compound  space group  case  functional  result
orthorhombic Al1 Cl8 Nb1  Pmmn  -  r2SCAN+D4  energy of formation -1.66 eV per atom
rhombohedral Ge1 O6 Sr2 W1  R3  -  HSE  computed least direct gap 3.07 eV
monoclinic Se3 Sn2 Tl2  C2/c  -  r2SCAN+rVV10  volume 29.6 Å³ per atom
CoPd2Te2  Ibam  -  r²SCAN  energy of formation -0.23 eV per atom
tetragonal Ag1 Lu1 S2  I4₁md  -  r2SCANh  volume 21.1 Å³ per atom
tetragonal Mn2 Si2 Th1  I4/mmm  -  r²SCAN  shear modulus 78 GPa; Young's modulus 188 GPa
monoclinic Al1 Eu1 H5  P2₁  -  r2SCAN+U, with Eu²⁺ and U = 5 eV  position of the lowest empty 4f level by r2SCAN+U 10.9 eV; position of the highest filled 4f level by r2SCAN+U 0.7 eV
monoclinic Ag2 Nb1 Rb1 S4  C2/m  -  r2SCAN+rVV10  net moment 0.00 μB per atom
tetragonal Ni11 Zr9  I4/m  -  r²SCAN  net moment 0.00 μB per atom
La(OH)3·5H2O  Cm  compare: mixture  LDA against the same mixture  energy in LDA above the mixture of its competing phases -1 meV per atom
tetragonal As2 Be3  I4₁/acd  -  r²SCAN  volume 14.8 Å³ per atom
triclinic Ge1 H6 Mg1 O6  P1  -  r2SCAN+U+rVV10  energy of formation -1.58 eV per atom